Simulation summary

formula & space group & system & functional & ionization energy [eV] \\
\hline
InGa3P3Sb & P3m1 & (11-20) surface, 10.1 Å film & PBEsol & 4.9 \\